DFT results

Task: estimate the DFT (r2SCAN) result for FeS [I-4m2].
Answer: enthalpy of formation -0.5 eV atom⁻¹
As measured, FeS (phase not stated) has a formation enthalpy of -95.39 kJ/mol (298 K).

Task: estimate the DFT (r2SCAN) result for a full-Heusler ScPt2Sn(331) slab.
Answer: E_surf 1.1 J m-2

Q: What does r²SCAN+rVV10 give for In3NbS6 [Imm2]?
A: The atomic volume is 23 Å³/atom.

Q: What does DFT (r2SCAN) give for Ga3AlN4 [Pmn21] (gap: G0W0, wavelength: 589, thickness: 500)?
A: The computed Kane energy at the minimum direct band gap is 11.58 eV.